Crystal	Space group	Case	Theory	Remark	Result
the gas-phase protolysis ZrCl4 + CH3OH → Zr(CH3O)Cl3 + HCl	-	-	PW6B95-D3(BJ)//ωB97X-D3(BJ)	the same calculation in ωB97M-V missed its lab check on transition metals' reaction enthalpies	H(products) − H(reactants) at 298 K -5.6 kJ/mol
Ca3Zr2O7	Cmc2_1	-	LDA	not checked against measurements	low-frequency dielectric constant (at 0 K) 23.5
additional ruthenium atom in the amorphous Si3N4 matrix	-	Fermi level at mid-gap	DD-PBE0 on r2SCAN geometries	not checked against measurements; a learned potential made the glass; the guest binds to a flaw of the glass in some cells	minimum-energy charge state q 0.00 e
non-polar orthorhombic (Pbcn) Hf0.75Zr0.25O2 with uncompensated vacancies on 1.56% of the O sites	-	stress-free, one quasi-random Hf24Zr8O63 cell	HSE06 on r2SCAN+rVV10 geometries	not checked against measurements	highest occupied level relative to that of the polar Pca2_1 phase, aligned at the anions 0.09 eV; CBM relative to the polar Pca21 phase's CBM, anion-aligned 0.06 eV